LAK on r2SCAN geometries predicts that an O atom (bonded to 2 Ga and 1 Zn; 1.86 Å from the defect) at interstitial H (charge +1; as a hydroxyl; nearest metals Ga at 2.4 Å, In at 2.6 Å, Ga at 2.8 Å, Ga at 2.9 Å and Zn at 3.0 Å) in amorphous InGaZnO4 (remark: such values missed their lab check; a learned potential made the glass; includes a lasting rearrangement of the glass) has an oxygen-17 quadrupolar coupling C_Q of 3.27 MHz.

B2GP-PLYP-D3(BJ)//ωB97X-D3(BJ) predicts that the gas-phase dissociative ionization e⁻ + Ta(iPr)Cl4 → Ta(iPr)Cl3⁺ (rearranged) + Cl + 2 e⁻ (remark: not checked against measurements) has a thermochemical reaction threshold ΔE(0 K) of 10.39 eV.

DD-PBE0 on HSE06 geometries predicts that the $\mathrm{Zn_{Si}}$–$\mathrm{Zn_{Si}}$ complex in Si (charge +1, spin 1/2, about C2h symmetry, nucleus: Zn with 3 Si at 2.37 to 2.41 Å and 1 Zn at 2.77 Å, part of the defect, 2.37 Å from the atom with the most spin, mean of 2 alike) (remark: probably depends on the cell's size; sensitive to the k-mesh; the isotropic part lacks core polarization) has a ⁶⁷Zn Fermi contact parameter a of -11.2 MHz and a ⁶⁷Zn dipolar hyperfine coupling T (A∥ = a$_{iso}$ + 2T) of 4.64 MHz.

harmonic transition-state theory on r2SCAN+rVV10//rev-vdW-DF2 predicts that the reaction cyclo[CCHCHCHCH]* → cyclo[CCCHCHCH]* + H* on Co/Si-terminated CoSi(100) (remark: the same calculation in rev-vdW-DF2 missed its lab check on barriers; the slab's lower magnetic state isn't used) has a lg(k$_{fwd}$/s⁻¹) at 200 °C of 7.5, a lg(k$_{fwd}$/s⁻¹) at 300 °C of 8.4, a lg(k$_{fwd}$/s⁻¹) at 400 °C of 9.1 and a common logarithm of the rate constant of the back reaction in s⁻¹ per site, at 300 °C and unit coverages of 11.9.

transition-state theory on ωB97M-V//r2SCAN+rVV10 predicts that the reaction N-H* + HfCl4 → N-HfCl3* + HCl at a full inhibitor layer of CF3COOH (bound by CF3COOH + NH2* → C2O2F3* + NH3; 3.4 per nm²) on amorphous Si$_{3}$N$_{4}$ with surface densities of 4.3 NH$_{2}$ and 4.3 NH per nm² (cell footprint 1.16 nm², gas pressure set to 10 Pa) (remark: not checked against measurements; from a constrained structure, not a true saddle; its edge-sharing tetrahedra may be unusually reactive; one patch of a glass that a learned potential made; the slab has a lower form; with estimated vibrations) has a common logarithm of the net per-site reaction rate in s⁻¹ at 150 °C, competition from other reactions ignored of -5.1, a common logarithm of the net per-site reaction rate in s⁻¹ at 250 °C, competition from other reactions ignored of -4.2 and a common logarithm of the net per-site reaction rate in s⁻¹ at 350 °C, competition from other reactions ignored of -3.8.

r2SCAN with a full core hole gives an O atom (of a hydroxyl; neighbours Zn at 1.94 Å (which has 4 O), In at 2.06 Å (5 O); H at 0.979 Å; 0.98 Å from the defect) at interstitial H (charge +1; as a hydroxyl; nearest metals Zn at 2.5 Å, Zn at 2.5 Å, Zn at 2.5 Å, In at 2.6 Å and In at 2.7 Å) in amorphous indium gallium zinc oxide with an atomic ratio of In:Ga:Zn = 2:1:2 (1 eV broadening, energies calibrated against the measured ZnO peak) (remark: such values missed their lab check; a learned potential made the glass; the structure isn't a minimum in HSE06) an O K-edge absorption onset at a cross section of 0.25 Mb of 533.02 eV, a centroid energy of the O K-edge absorption spectrum between 528 and 548 eV of 539.80 eV, an O K-edge NEXAFS peak position (1st of 3) of 537.1 eV, an O K-edge XAS peak position (peak 2 of 3) of 539.9 eV and a photon energy at the 3rd of 3 O K-edge absorption maxima of 543.0 eV.

PBEsol at r2SCAN's lattice predicts that the $\mathrm{Sn_{Si}}$–$\mathrm{N_{O}}$ complex in alpha-quartz SiO$_{2}$ (P3$_{2}$21) (C1-symmetric defect with net charge 0) has a nitrogen–silicon bond distance in the defect center of 1.724 angstrom.

HSE06+D3(BJ)//r2SCAN+rVV10 gives a 6-atom Mo cluster on bare Si0.5Ge0.5(100), with buckled dimers (p(2×2)) (most favorable adsorption geometry found, cluster unreacted with the surface) (remark: the same calculation in r2SCAN+rVV10 missed its lab check; may include a change of the surface itself; an atom lies within the surface; a much lower form may have been missed; a larger cell may hold a lower, longer shape; rests on an intact structure that is metastable against reacting with the surface; the program warned about an electronic state) a splitting energy into 4-atom + 2-atom adsorbed clusters of 0.82 eV.

r2SCAN+rVV10//rev-vdW-DF2 predicts that CN adsorbed on Ni-terminated δ-Ni$_{2}$Si(100) (axes b < a < c) (cell cross-section 1.05 nm^2) (remark: not checked against measurements) has an adsorbate formation energy, averaged over all adsorbates at 1.0/nm², with respect to CH$_{4}$(g), NH$_{3}$(g) and H$_{2}$(g) of 2.12 eV, an adsorbate formation energy, averaged over all adsorbates at 1.9/nm², with respect to CH$_{4}$(g), NH$_{3}$(g) and H$_{2}$(g) of 2.15 eV, an adsorbate formation energy, averaged over all adsorbates at 2.9/nm², with respect to CH$_{4}$(g), NH$_{3}$(g) and H$_{2}$(g) of 2.39 eV, an adsorbate formation energy, averaged over all adsorbates at 3.8/nm², with respect to CH$_{4}$(g), NH$_{3}$(g) and H$_{2}$(g) of 2.55 eV, an adsorbate formation energy, averaged over all adsorbates at 4.8/nm², with respect to CH$_{4}$(g), NH$_{3}$(g) and H$_{2}$(g) of 2.65 eV and an adsorbate formation energy, averaged over all adsorbates at 5.7/nm², with respect to CH$_{4}$(g), NH$_{3}$(g) and H$_{2}$(g) of 2.72 eV.

rev-vdW-DF2//r2SCAN+rVV10 predicts that the reaction [C2H5O]* + Hf(NMe2)4 → NMe2* + [C2H5O]Hf(NMe2)3 (Hf(NMe2)4 = tetrakis(dimethylamido)hafnium) at a full inhibitor layer of ethanol (bound by EtOH + OH* → C2H5O* + H2O; 4.5 per nm²) on hydroxylated monoclinic ZrO2(-111), with 4.5 bridging OH per nm² (1.33 nm² cell) (remark: not checked against measurements; other bonds change too) has a reaction energy from the separated reactants to the adsorbed products of 0.31 eV and an overall reaction energy, separated reactants to separated products of 0.50 eV.

transition-state theory on HSE06-D3(BJ)//r2SCAN+rVV10 gives the reaction MoF6 → MoF5* + F* on adsorbate-free amorphous Al$_{2}$O$_{3}$ (cell footprint 1.11 nm², gas pressure set to 10 Pa) (remark: r2SCAN+rVV10 missed its lab check on sticking probabilities; a higher saddle may lie on the way; one patch of a glass that a learned potential made; the adsorbed molecule has a nearly broken bond) a log10[k(250 °C)/s⁻¹] for the adsorbed precursor state reacting of 12.1.

LAK on r2SCAN geometries gives an O atom (bonded to 3 Ga; 3.20 Å from the defect) at interstitial H (charge +1; as a hydroxyl; nearest metals Ga at 2.4 Å, Ga at 2.5 Å, In at 2.6 Å, In at 2.9 Å and In at 3.1 Å) in a-InGaO (In:Ga = 1:2) (remark: such values missed their lab check; a learned potential made the glass) an oxygen-17 quadrupolar coupling C_Q of 5.96 MHz.

ωB97M-V//ωB97X-D3(BJ) predicts that gaseous n-C4F9 (name: nonafluorobutyl radical) has a C 2p contribution to the hole orbital after ionisation without geometry relaxation of 60 %, a F 2p contribution to the hole orbital after ionisation without geometry relaxation of 26 %, a C 2s contribution to the hole orbital after ionisation without geometry relaxation of 8 %, a share of the vertical-ionization hole orbital not accounted for by the isolated atoms' occupied shells of 5 % and an RMS radius of the orbital vacated by vertical ionization of 1.4 angstrom.

r2SCAN+rVV10 predicts that a freestanding (110)-oriented monoclinic Hf$_{0.5}$Zr$_{0.5}$O$_{2}$ (P21/c) thin film with a thickness of 5 cation layers (Hf/Zr/Hf/Zr plane sequence, bare faces) (remark: not checked against measurements) has a mean M–(μ_2-O) bond distance on the face with the higher vacuum energy level of 2.01 angstrom, an avg. O Bader charge (bound to 2 cations, higher-E$_{vac}$ face) of -1.25 e, a mean M–(μ_3-O) bond distance on the face with the higher vacuum energy level of 2.18 angstrom and an avg. O Bader charge (bound to 3 cations, higher-E$_{vac}$ face) of -1.34 e.

HSE06 predicts that C on O's site next to interstitial H in monoclinic HfO2 (P21/c) (on the O site with 3 Hf neighbours at a mean 2.08 Å, net spin 0 μB at charge +3 and 1 μB at charge +2, in a metastable form at charge +2) (remark: it has rearranged away from the named sites; one charge is never the lowest (negative U); from an extrapolated curve; such values missed their lab check) has an energy released on relaxing charge state +2 from the equilibrium geometry of charge state +3 to its own of 1.02 eV and an electron–phonon coupling strength (Huang–Rhys factor) in charge state +2, from the geometry of charge state +3 of 32.

binary-encounter-Bethe (BEB) theory on Hartree-Fock orbitals with an ωB97M-V threshold predicts that gaseous GeHF3 (name: trifluorogermane) (remark: not checked against measurements) has a 15 eV total electron ionisation (EI) cross-section of 0.0354 Å², a 20 eV total electron ionisation (EI) cross-section of 0.509 Å², a 30 eV total electron ionisation (EI) cross-section of 2.28 Å², a 50 eV total electron ionisation (EI) cross-section of 4.25 Å², a 70 eV total electron ionisation (EI) cross-section of 5.09 Å² and a 100 eV total electron ionisation (EI) cross-section of 5.49 Å².

r2SCAN+rVV10//rev-vdW-DF2 predicts that SiI2 adsorbed on Si-terminated CoSi2(111) (remark: the same calculation in rev-vdW-DF2 missed its lab check on binding energies) has a harmonic free energy of adsorption at 10 Pa and 200 °C of -1.53 eV, a harmonic free energy of adsorption at 10 Pa and 300 °C of -1.25 eV and a harmonic free energy of adsorption at 10 Pa and 400 °C of -0.98 eV.

harmonic transition-state theory on RPBE//rev-vdW-DF2 predicts that SiIOH(ads) → OH(ads) + SiI(ads) on Si-terminated t-MoSi$_{2}$(112) (remark: the surface itself rearranges; no saddle, as the path falls straight to the products; further bonds break past the saddle) has a common logarithm of the rate constant of the back reaction in s⁻¹ per site, at 300 °C and unit coverages of 8.4.

HSE06//r2SCAN+rVV10 gives the removal of one surface atom as H2O(g) on hydroxylated wurtzite ZnO(0001) (5.6 bridging OH/nm²) following adsorption of 7.4 HF/nm² (1.08 nm^2 surface supercell) (remark: not checked against measurements; a rebuilt layer, which a real surface needn't reach; an upper bound; the polar slab has an unscreened field) a lowest-energy removal cost among the sites examined, any ligands taken off the surface of 0.55 eV.

PBEsol gives TiO$_{2}$ (anatase, 8 f.u.) with Ti partially replaced by 4 In and 4 Sb (stress-free, lowest-energy arrangement identified) (remark: the same calculation in r2SCAN+rVV10 missed its lab check; these methods wrongly put other TiO2 phases below rutile) a total energy referenced to the rutile polymorph of 190.8 meV per formula unit.

optB88-vdW//rev-vdW-DF2 gives an adlayer of CH2CHCH2 on Si-terminated NiSi2(111) (1.15 nm² cell) (remark: not checked against measurements; the surface itself rearranges) an average formation energy per adsorbate with respect to CH$_{4}$ and H$_{2}$ gases, 2.6 adsorbates/nm² of 2.30 eV, an average formation energy per adsorbate with respect to CH$_{4}$ and H$_{2}$ gases, 3.5 adsorbates/nm² of 2.34 eV, an average formation energy per adsorbate with respect to CH$_{4}$ and H$_{2}$ gases, 4.3 adsorbates/nm² of 2.42 eV and an average formation energy per adsorbate with respect to CH$_{4}$ and H$_{2}$ gases, 5.2 adsorbates/nm² of 2.49 eV.

harmonic transition-state theory on rev-vdW-DF2 gives the surface reaction TiI4* + AlH3* → AlH3I* + TiI3* on the Al-terminated γ-TiAl(110) surface (remark: this method missed its lab check on barriers; an adsorbed state has a lower form, perhaps behind a barrier; only an estimate, as no saddle converged; further bonds break past the saddle) a log10 of the forward rate constant in s⁻¹ at 200 °C, per site at unit coverages of 11.1, a log10 of the forward rate constant in s⁻¹ at 300 °C, per site at unit coverages of 11.1 and a log10 of the forward rate constant in s⁻¹ at 400 °C, per site at unit coverages of 11.2.

HSE06 on r2SCAN geometries predicts that a Ga atom (bonded to 4 O at 1.80 to 1.88 Å) in amorphous indium gallium zinc oxide with an atomic ratio of In:Ga:Zn = 1:4:1 (sample 2, generated by quenching, no defect introduced) (remark: such values missed their lab check; a learned potential made the glass; the sign means little, as η is near 1) has a nuclear quadrupole coupling constant C_Q of ⁷¹Ga of 14.9 MHz.

rev-vdW-DF2 predicts that the reaction Rh(hfac)(CO)2(g) → RhF3(s) + 4 C(s) + CHF3(g) + 2 CO2(g) (hfac: hexafluoroacetylacetonate) (remark: this method missed its lab check, putting depositions too far uphill) has an electronic energy of reaction of -2.44 eV, a reaction free energy ΔG(T = 200 °C, p$_{i}$ = 1 bar for each gas) of -3.49 eV, a reaction free energy ΔG(T = 300 °C, p$_{i}$ = 1 bar for each gas) of -3.69 eV and a reaction free energy ΔG(T = 400 °C, p$_{i}$ = 1 bar for each gas) of -3.89 eV.

r²SCAN predicts that a $\mathrm{Ga_{i}}$ center in GaAs (charge +1, atom: As with 5 Ga at 2.46 to 2.88 Å, 2.9 Å from the defect) has a QTAIM atomic charge of As in the ground state of -0.67 e and a Bader charge difference Δq of As (defective minus pristine crystal) of 0.00 e.

transition-state theory on ωB97M-V//PBE0-D3(BJ) gives the gas-phase reaction Mo(NtBu)2(OiPr)2 → Mo(NtBu)2H(OiPr) + Me2CO (remark: not checked against measurements) a lg(k∞/s⁻¹) at T = 200 °C of -2.3, a lg(k∞/s⁻¹) at T = 300 °C of 0.6 and a lg(k∞/s⁻¹) at T = 400 °C of 2.5.

a mean-field microkinetic model on RPBE//rev-vdW-DF2 (worse than guessing on published processes) predicts that thermal ALD of Mo on Mo(110) from Mo(N(CH3)2)4, then NH3 (doses: 10 Pa for 2 s then 100 Pa for 10 s, with 5 s purges) (remark: this model missed its lab check; the model has no sink for the precursor's carbon, so any that stays limits growth; saturation is unsure, as dense layers rebuild the surface; no growth of Mo, with solid Mo2C favoured; that may be false, as this functional puts deposition too far uphill) has a net Mo growth per cycle at 100 °C of 0.00 atoms/nm², a net Mo growth per cycle at 200 °C of 0.00 atoms/nm², a net Mo growth per cycle at 300 °C of 0.00 atoms/nm² and a net Mo growth per cycle at 400 °C of 0.00 atoms/nm².

B3LYP-D4/C-PCM gives the second transition state in the aqueous cleavage of the Si-Si bond of Si(SiH3)(OH)2-SiH3 (a cluster model of silicon) by water (helped by F⁻) (3 further explicit waters, etchant at 1 mol/L, associative path; at this point: Si-Si breaks) a r(Si–Si_leaving) of 2.997 angstrom and an imaginary frequency magnitude of 105 1/cm.

r2SCAN+rVV10 on rescaled rev-vdW-DF2 geometries predicts that a layer of atomic O on the Rh(100) surface (10.4 at./nm² of O) (remark: the same calculation in rev-vdW-DF2 missed its lab check on pure metals; the layer reconstructs the surface, and other reconstructions may be lower) has a mean adsorption energy per O atom (O taken from gaseous H2O minus H2, negative if exothermic) of 0.53 eV.

HSE06 on r2SCAN geometries gives the monoclinic β polymorph of Ga$_{2}$O$_{3}$ (C2/m) with Ga-site Ge doping (site fraction 8.33%, dopant density 3.2×10²¹/cm³) (periodically repeated neutral dopants, site with 4 O neighbors and point symmetry m, r2SCAN lattice constants of the pristine host, no SOC) (remark: not checked against measurements; another form is close in energy, and other methods may prefer it) an electron Fermi energy (E$_{F}$ − E$_{c}$) from the unperturbed host band structure at the same carrier concentration of 1.933 eV and an electronic density of states at E$_{F}$ from the undoped band structure, rigidly filled with the same number of conduction electrons of 3.4e+21 per eV per cm³.

PBEsol ΔSCF on r2SCAN geometries predicts that a $\mathrm{As_{Al}}$ center in AlN (charge +2, atom: N with 1 As at 1.82 Å and 3 Al at 1.97 to 1.99 Å, 1.8 Å from the defect) (remark: such values missed their lab check) has a N 1s XPS chemical shift relative to the defect-free host of 2.34 eV.

TASK on r2SCAN geometries predicts that F-43m InP containing 6.1×10²⁰ cm⁻³ of C_P defects (3.12% of P sites) (periodically arranged neutral impurities, cell dimensions from r2SCAN+rVV10 for the undoped crystal, no spin-orbit interaction) (remark: the same calculation in HSE06 missed its lab check) has a doping-induced increase in optical bandgap of 0.164 eV, a hole optical mass of 0.509 m_e and an unscreened plasma frequency of 1.29 eV.